DFT results

Calculations on As4 Cd1 (P41212) with r²SCAN+rVV10 yield a ΔH_f of -0.08 eV per atom.